r²SCAN+rVV10 run on bare Ru(0001) surface, band of the symmetric Ru-O stretch of O bonded to three Ru (one mode per cell) at the reacting site after the step OMe* → O* + CH3* (earlier: OMe is adsorbed alone), 1.0 nm² cell (remark: such values missed their lab check in r2SCAN+rVV10; the product may have lower forms) finished: harmonic wavenumber = 520 cm⁻¹, harmonic wavenumber ν̃ of the deuterated analogue (D instead of H) = 520 cm⁻¹
r²SCAN run on NbAl3 [I4/mmm], Re migration by the vacancy mechanism, starting from Re on Al's site and a vacancy of Al, whose lowest pair has Re moved to Nb's site (remark: not checked against measurements; an upper bound; activation energies built on it missed their lab check) finished: barrier to migration parallel to the (001) plane = 1.75 eV, upper limit on the migration energy for diffusion in all three dimensions = 2.13 eV, energy of the highest solute–vacancy exchange transition state above the lowest-energy solute–vacancy pair = 1.57 eV
PBEsol ΔSCF on r²SCAN geometries run on zircon-type hafnium silicate, Y-on-Hf substitution complexed with a Ti-on-Hf substitution, charge -1, atom: O with 1 Si at 1.61 Å, 1 Ti at 2.09 Å and 1 Y at 2.22 Å, 2.1 Å from the defect (remark: such values missed their lab check) finished: change in oxygen 1s binding energy from its perfect-crystal value = -0.74 eV
r²SCAN+rVV10 run on chlorinated α-Al2O3(0001), with 5.1 terminal Cl and 5.1 bridging OH per nm², band of the antisymmetric Al-O stretch of OH bonded to three Al (7 modes per cell), 1.4 nm² cell finished: average length of the stretching bonds = 1.842 Å, Cartesian IFC between the bonded atoms in the bond direction = 8.9 eV/Å²